When Si [Fd-3m] (in uniaxial strain normal to (100), lateral lattice held) is calculated with RPBE, the true stress at 36% tensile strain is 25.0 GPa.